At the rev-vdW-DF2 level, the band of the O-H stretch of weakly hydrogen-bonded OH bonded to Si (the lower in wavenumber of 2 such; one mode per cell) at the reacting site after the step O-H* + HfBr4 → O-HfBr3* + HBr on α-cristobalite SiO2(101) with 4.9 single silanols per nm² (1.6 nm² cell) (remark: such values missed their lab check in r2SCAN+rVV10; the product may have lower forms) shows an ω_harm of 3478 cm-1. At the r2SCAN+rVV10 level, the band of the Si-H stretch of SiH bonded to three Si (2 modes per cell) at the reacting site after the step H* + H* → H2(g) (with one atom from each of two neighbouring top atoms that aren't dimerised (SiH-H and SiH-H); each site atom also has an outer H) on Si(001)-2x1 with a chemisorbed H layer (simulation cell of 2.4 nm²) (remark: the product may have lower forms) shows an intensity-weighted band center in the harmonic approximation of 2153 cm-1, a Morse-corrected vibrational frequency of 2073 cm-1 and a harmonic frequency with H replaced by D of 1549 cm-1. According to r2SCAN+rVV10, the band of the bend of NH bonded to two Si (the higher in wavenumber of 2 such; 2 modes per cell) at the reacting site after the step N-H* + SiMe2(NMe2)2 → N-SiMe(NMe2)2* + CH4 on β-Si3N4(0001) covered with NH2 (6.0 nm⁻²) and NH (6.0 nm⁻²) (simulation cell of 1.5 nm²) (remark: such values missed their lab check in r2SCAN+rVV10; the product may have lower forms) has an intensity-weighted band center in the harmonic approximation of 1208 cm-1. At the PBEsol level, the band of the rock of CH3 bonded to C (the lower in wavenumber of 2 such; 2 modes per cell) at the reacting site after the step O-H* + Hf(MeCp)2Me(OMe) → O-Hf(MeCp)2(OMe)* + CH4 on hydroxylated α-Al2O3(0001), with 15.3 bridging OH per nm² (1.4 nm² cell) (remark: such values missed their lab check in r2SCAN+rVV10; the product may have lower forms) shows an intensity-weighted band center in the harmonic approximation of 951 cm-1. At the r2SCAN+rVV10 level, the band of the Si-C stretch of CH3 bonded to Si (mixed with the rock of CH3 bonded to Si; 2 modes per cell) at the reacting site after the step O-H* + SiMe2(NMe2)2 → O-SiMe2(NMe2)* + HNMe2 on hydroxylated monoclinic HfO2(-111), with 2.3 terminal OH and 2.3 bridging OH per nm² (1.3 nm² cell) (remark: such values missed their lab check in r2SCAN+rVV10; the product may have lower forms) shows an intensity-weighted band center in the harmonic approximation of 686 cm-1 and a harmonic frequency with H replaced by D of 582 cm-1.